Simulation summary

Formula, Space group, System, Functional, Remark, Result
Cu₂C₃S₃, P1̄, "Rh at the S position (Rh(S)) (site 1 of 3), 1 of 12 replaced", SevenNet-l3i5 (machine-learned potential), -, substitution energy 1.82 eV
Co-Pt-Pd compound Co₃PtPd₂, C2/m, "(100) facet, 5.5 Å thick film", HSE12s, -, work function 4.20 eV
Li₂InGaS₄ (lithium indium gallium sulfide), I4̄, "Pb at the Ga position (Pb(Ga)), 1 of 4 replaced", RS-DDH, -, theoretical widest gap near the Fermi level 1.196 eV; theoretical gap between filled and empty levels 0.000 eV
KNiRhCl₆ (potassium nickel rhodium chloride), P312, "neutral Kr interstitial (Krᵢ), 27-atom supercell, referenced to the pure elements", DFT (PBEsol), -, formation energy 1.07 eV
ScNbGe (scandium niobium germanide), I4/mmm, "(001) facet, 22.2 Å thick film", DFT (PBEsol), -, surface energy 1.10 J/m²
SrNi2Ge, R-3m, "(10-10) surface, 9.4 Å film", HISS, doubtful: it includes the strain energy of another functional's geometry, surface energy 1.42 J/m²
In₆AsSb₅, P1̄, -, vdW-DF2, -, density of states within about 0.4 eV of the Fermi level 0.586 states/eV per atom
Co2FeAl, Fm-3m, "In substituting for Co, 1 in 16", PBEsol+DMFT, -, largest lasting moment of a d shell in the paramagnet 2.526 μB; largest instantaneous moment of a d shell 2.744 μB